{"compound": "hydroxylated α-cristobalite SiO2(101) with 4.9 single silanols per nm²", "system": "etch step (*O)2SiF2 + CF2(g) → (*O)SiF2-CF2-*O (CF2 inserting into the Si-O back bond; once the site has reacted with 1 HF), 1.63 nm² slab cell", "method": "transition-state theory on ωB97M-V//r²SCAN+rVV10", "remark": "r2SCAN+rVV10 missed its lab check on barriers", "log10 of the reaction rate per free site (s⁻¹) from the gas at 1 Torr and 25 °C": -8.2, "log10 of the reaction rate per free site (s⁻¹) from the gas at 1 Torr and 250 °C": -4.3, "log10 of the reaction rate per free site (s⁻¹) from the gas at 1 Torr and 600 °C": -2.1, "log10 of the surface reaction rate constant in s⁻¹ at 25 °C, from the adsorbed state": -2.4, "log10 of the surface reaction rate constant in s⁻¹ at 250 °C, from the adsorbed state": 3.3, "log10 of the surface reaction rate constant in s⁻¹ at 600 °C, from the adsorbed state": 6.4}
{"compound": "Si(100)-(2×1), with one Cl on each dimer atom", "system": "etch step (*Si)2(*SiCl)SiCl + HCl(g) → (*Si)2SiCl2 + *SiHCl (HCl breaking the Si-Si dimer bond; biaxially strained by +2%), 1.23 nm² cell", "method": "transition-state theory on rev-vdW-DF2//r²SCAN+rVV10", "remark": "r2SCAN+rVV10 missed its lab check on barriers; a lower path may exist", "log10 of the reaction rate per free site in s⁻¹ from the gas phase at 1 Torr and 25 °C": -19.0, "log10 of the reaction rate per free site in s⁻¹ from the gas phase at 1 Torr and 250 °C": -9.7, "log10 of the reaction rate per free site in s⁻¹ from the gas phase at 1 Torr and 600 °C": -4.6, "log10 k (k in s⁻¹, reaction from the adsorbed state, 25 °C)": -12.9, "log10 k (k in s⁻¹, reaction from the adsorbed state, 250 °C)": -2.9}